Computed values

Compound & Space group & Case & Method & Remark & Result \\
\hline
tetragonal BaCd$_{2}$AuZn & I4mm & - & vdW-DF-cx & - & density of states within about 0.2 eV of the Fermi level 0.608 states/eV per atom \\
fluorite-type SrCl2 & Fm-3m & -4.5% biaxial strain in the (001) plane & PBEsol & without LO-TO splitting & highest zone-center phonon frequency 215 cm-1 \\
YInSe3 & P3m1 & - & r2SCAN+D3(BJ) & - & mean electron effective mass 0.19 m_e \\
Rb2LiSb & F-43m & - & vdW-DF-cx & - & volume 33.3 Å³/atom \\